Calculated properties

r²SCAN gives the (10-11) surface plane of CuNi2Sn4 (R-3m, #166) (film 7.1 angstroms in thickness) an average nearest-neighbor distance of 2.547 Å, a slab thickness d between the centres of the outermost atoms of 5.485 Å and a shortest interatomic distance d_min of 2.455 Å.
HSE predicts that the (110) surface plane of Cu2Se4SnTl2 (Fmm2, #42) (film 4.0 angstroms in thickness) has an average nearest-neighbor distance of 2.495 Å, a slab thickness d between the centres of the outermost atoms of 3.123 Å and a shortest interatomic distance d_min of 2.303 Å.
HSE predicts that the (100) surface of CuBiS2 (Fdd2) (7.6 Å film) has an average nearest-neighbor distance of 2.354 Å, a slab thickness d between the centres of the outermost atoms of 6.061 Å and a shortest interatomic distance d_min of 2.248 Å.
r²SCAN gives the (110) surface of Ti4NbRu5 (P4/mmm) (8.7 Å film) an average nearest-neighbor distance of 2.585 Å, a slab thickness d between the centres of the outermost atoms of 6.878 Å and a shortest interatomic distance d_min of 2.488 Å.
GGA-PBEsol gives the (10-10) surface plane of CeNiZn (P-62m, #189) (film 5.9 angstroms in thickness) an average nearest-neighbor distance of 2.599 Å, a slab thickness d between the centres of the outermost atoms of 4.734 Å and a shortest interatomic distance d_min of 2.457 Å.
r²SCAN predicts that the (100) surface of Ir8Rh (I4/mmm) (16.2 Å film) has an average nearest-neighbor distance of 2.648 Å, a slab thickness d between the centres of the outermost atoms of 14.66 Å and a shortest interatomic distance d_min of 2.592 Å.
r²SCAN+D3(BJ) gives a 2D sheet of Br6MgSc2 (C2/m, #12) (2 monolayers) an average nearest-neighbor distance of 2.671 Å, a geometric thickness (center to center of the outermost atoms) of 9.940 Å and a mean interlayer distance of 6.413 Å.
r²SCAN gives the (10-10) surface plane of AlIn2N3 (P-3m1, #164) (film 8.2 angstroms in thickness) an average nearest-neighbor distance of 2.088 Å, a slab thickness d between the centres of the outermost atoms of 7.382 Å and a shortest interatomic distance d_min of 1.888 Å.
r²SCAN gives the (001) surface of Ni4S (P-421c) (5.0 Å film) an average nearest-neighbor distance of 2.141 Å, a slab thickness d between the centres of the outermost atoms of 4.675 Å and a shortest interatomic distance d_min of 2.125 Å.
r²SCAN gives the (010) surface plane of C4NZr5 (Immm, #71) (film 7.0 angstroms in thickness) an average nearest-neighbor distance of 2.279 Å, a slab thickness d between the centres of the outermost atoms of 4.683 Å and a shortest interatomic distance d_min of 2.221 Å.
GGA-PBEsol gives the (11-20) surface plane of Cu2Ni7 (P-31m, #162) (film 4.3 angstroms in thickness) an average nearest-neighbor distance of 2.357 Å, a slab thickness d between the centres of the outermost atoms of 3.180 Å and a shortest interatomic distance d_min of 2.336 Å.
r²SCAN predicts that the (010) surface of CoPt2Cu4 (Immm) (3.6 Å film) has an average nearest-neighbor distance of 2.476 Å, a slab thickness d between the centres of the outermost atoms of 2.533 Å and a shortest interatomic distance d_min of 2.425 Å.
GGA-PBEsol predicts that the (11-20) surface plane of tin monotelluride (P6_3/mmc, #194) (film 10.8 angstroms in thickness) has an average nearest-neighbor distance of 3.056 Å, a slab thickness d between the centres of the outermost atoms of 8.358 Å and a shortest interatomic distance d_min of 3.019 Å.
GGA-PBEsol gives the (11-20) surface plane of GdKS2 (R-3m, #166) (film 8.1 angstroms in thickness) an average nearest-neighbor distance of 2.752 Å, a slab thickness d between the centres of the outermost atoms of 6.288 Å and a shortest interatomic distance d_min of 2.590 Å.
r²SCAN predicts that the (10-10) surface plane of C2MoTi (R-3m, #166) (film 5.3 angstroms in thickness) has an average nearest-neighbor distance of 1.979 Å, a slab thickness d between the centres of the outermost atoms of 4.318 Å and a shortest interatomic distance d_min of 1.897 Å.
r²SCAN gives the (110) surface plane of CrMo (Pm-3m, #221) (film 6.3 angstroms in thickness) an average nearest-neighbor distance of 2.538 Å, a slab thickness d between the centres of the outermost atoms of 4.196 Å and a shortest interatomic distance d_min of 2.496 Å.